{"compound": "amorphous InGaZnO₄ quenched at 3 K/ps", "system": "Ga atom (bonded to 5 O; 3.48 Å from the defect) at an O vacancy (charge +2; the missing O was bonded to 1 In, 2 Ga and 1 Zn; nearest metals In at 2.2 Å, Zn at 2.4 Å, Ga at 2.5 Å, Ga at 2.8 Å and In at 3.1 Å)", "method": "r²SCAN", "remark": "not checked against measurements; a learned potential made the glass; without the cell's charged background, about 0.2 eV higher per unit of positive charge; with the core hole its sign may differ", "initial-state Ga 1s core-level shift (CLS) from the mean Ga binding energy in the defect-free film [eV]": 0.37, "initial-state gallium 1s core-electron binding energy minus that of the same atom without the defect [eV]": 0.11}